Calculated properties

At the DFT (PBEsol) level, Ti3Rh6SnPb2 in Immm shows a Debye temperature from elastic constants of 332.2 K.

At the DFT (PBEsol) level, orthorhombic B<sub>3</sub>AlSb<sub>4</sub> in Amm2, No. 38 shows a Debye temperature from elastic constants of 372.6 K.

At the DFT (PBEsol) level, orthorhombic NiAg<sub>4</sub> in Immm, No. 71 shows a Debye temperature from elastic constants of 249.7 K.

According to DFT (PBEsol), rhombohedral Cu<sub>3</sub>VS<sub>3</sub>Te in R3m, No. 160 has a Debye temperature from elastic constants of 290.2 K.

According to DFT (PBEsol), TiCuGa2 in Cmcm has a Debye temperature from elastic constants of 367.1 K.

According to DFT (PBEsol), Pt3NiGe4 in Pm has a Debye temperature from elastic constants of 302.0 K.

According to DFT (PBEsol), rhombohedral BeCd<sub>6</sub>Se<sub>7</sub> in R3, No. 146 has a Debye temperature from elastic constants of 205.6 K.

At the DFT (LDA) level, zinc-blende CdSe in F-43m shows a Debye temperature from elastic constants of 183.7 K. In the lab, CdSe (P63mc) shows a Debye temperature of 181 K.

At the DFT (r2SCAN) level, orthorhombic MgLa<sub>3</sub>O in Pmmm, No. 47 shows a Debye temperature from elastic constants of 232.1 K.

At the DFT (r2SCAN) level, monoclinic MgAl<sub>2</sub>Se<sub>2</sub>Te<sub>2</sub> in C2, No. 5 shows a Debye temperature from elastic constants of 234.8 K.

According to DFT (r2SCAN), orthorhombic Be<sub>2</sub>HgSSe<sub>2</sub> in Cmc2<sub>1</sub>, No. 36 has a Debye temperature from elastic constants of 318.0 K.

According to DFT (r2SCAN), monoclinic Nb<sub>2</sub>NiAs in P2<sub>1</sub>/m, No. 11 has a Debye temperature from elastic constants of 442.4 K.